Calculated properties

We ran r²SCAN on the Rb2AgIn7 (111) surface in #115 and found that its surface energy is 0.48 J/m².
When NbVP in #62 is calculated with r²SCAN+rVV10, the total magnetic moment per atom is 0.00 μB per atom.
We ran r²SCAN on Zr36VGe17N18 in #187 and found that its calculated density is 7.00 g/cm3, its decomposition energy (negative if stable) is 164 meV/atom, its cohesive energy E_c is 6.28 eV/atom and its DOS at E_F is 0.39 per eV per atom.
We ran r²SCAN on InGa3O6 in #8 and found that its calculated density is 6.10 g/cm3, its decomposition energy (negative if stable) is 23 meV/atom and its cohesive energy E_c is 4.77 eV/atom.
When CaHfIr2 in #123 is calculated with PBEsol, the formation energy is -0.65 eV/atom.
When CuMgInTe3 in #8 is calculated with derived from a search for surface states (r²SCAN+rVV10) (remark: may differ on a face or cut of like energy), the fraction of the bulk semilocal band gap retained at the surface is 100 %.
We ran r²SCAN on Fe7PtN2 in #123 and found that its V/N is 11.1 A^3/atom.
We ran r²SCAN on the CdIn16Ge7Te32 (100) surface in #82 (remark: perhaps lowered by a distortion) and found that its surface energy is 0.25 J/m².
We ran HSE06 on CuNbO3F in P-1 and found that its computed bandgap energy is 4.02 eV.
We ran r²SCAN+U on maricite sodium nickel orthophosphate and found that its max. atomic moment is 1.72 Bohr magnetons, its μ_0M is 0.00 T and its energy gain of the FM state over the most stable alternative spin configuration is -5 meV per magnetic atom.
When CdSnSbAs in Cc is calculated with HSE06 with spin-orbit coupling, the HSE06+SOC band gap is 0.00 eV.
We ran HSE06 on Sr4Ti3Nb2O15 in #166 and found that its computed smallest direct gap is 3.19 eV.